DFT results

| formula | space group | system | method | paramagnetic DMFT band gap [eV] | DMFT quasiparticle mass enhancement m*/mb | DMFT electronic specific heat coefficient per formula unit [mJ/(mol K²)] | largest dynamically screened local magnetic moment along a single axis in the paramagnetic phase (DMFT) [μB] | largest DMFT instantaneous on-site magnetic moment (z component) [μB] |
|---|---|---|---|---|---|---|---|---|
| ZrCo2Zn | Fm-3m | double counting: fixed, kelvin: 600 | PBEsol+DMFT at 600 K with a fixed double counting, paramagnetic | 0.0 | 1.4 | 3.3 | 0.1 | 1.41 |